Simulation summary

| Crystal | Symmetry | Functional | Electron band mass [m_0] |
|---|---|---|---|
| rhombohedral PrNpO4 | R-3m | r2SCAN | 6.40 |